rock-salt MgO, B incorporated on the Mg sublattice neighboring a Mg vacancy, charge 0, spin 1/2, about Cs symmetry, nucleus: Mg with 6 O at 2.03 to 2.14 Å, 2.14 Å from the atom with the most spin, mean of 2 alike, the higher in isotropic coupling's size of 2 such by PBEsol on HSE06 geometries (remark: HSE06, which gave the structure, may spread the hole too far; the isotropic part lacks core polarization) => ²⁵Mg Fermi contact term a_iso 1.86 MHz, anisotropic ²⁵Mg hyperfine coupling constant b (A∥ = a + 2b) -0.10 MHz